r²SCAN+rVV10 gives the reaction Si-H + CH3OH → Si-OCH3 + H2 of one molecule with one Si-H bond in non-crystalline SiC hydrogenated to 42 at.% H (cell formula Si40C44H60) (at one 1.49 Å bond picked for a low transition state, with the attacked Si bonded to 1 H and 3 C, and the leaving H to 1 Si, in the product) (remark: the glass is a bond-switching model) a distance between the attacked Si and the O of the molecule of 1.65 Å.